Calculations on a Li(In) center (6-fold site) in In3Pd2 (space group P-3m1, No. 164) (1 in 18) with r2SCAN (remark: doubtful: the k-mesh, or the interpolation on it, may be too coarse) yield a lattice parameter a of 4.561 Å, a length of lattice vector c of 5.500 Å and an avg. dopant–NN distance (6 neighbors) of 2.769 Å. Calculations on the (010) CSi6Sn3 surface (space group Imm2, No. 44) (3.9 Å film) with optB88-vdW yield an ionization energy of 4.84 eV. Calculations on Au substituting for Sn in SnAl4O7 (space group Pmn21) (1 in 4) with PBE0 yield a theoretical largest gap near EF of 3.021 eV, a theoretical gap between the highest occupied and lowest unoccupied levels of 2.077 eV, a total spin magnetic moment of the cell of 1 μB and a maximum atom-resolved spin moment of 0.483 μB. Calculations on Rb2GeClBr3 (space group Immm) with PBEsol+D3(BJ) yield a mh* (harmonic average over directions) of 0.178 m₀. With r²SCAN+D3(BJ), we obtain for Bi substituting for Ge (next to 6 Se) in SnGeSSe3 (space group P3m1) (1 in 6) (remark: doubtful) a length of lattice vector c of 24.54 Å. With AM05, we obtain for C4Hf2MoNb (space group R3m, No. 160) a DOS near EF (about ±0.2 eV) of 0.325 states/eV per atom. With MS-B86bl, we obtain for a Se(S) center in RbSTl (space group P3m1, No. 156) (1 in 9) (remark: doubtful: it includes the strain energy of another functional's geometry) a substitutional energy of -0.15 eV. With r2SCAN, we obtain for a neutral Sn vacancy in Ca2SnS4 (space group Ama2) (28-atom cell, from the pure elements) an E_f of 3.65 eV.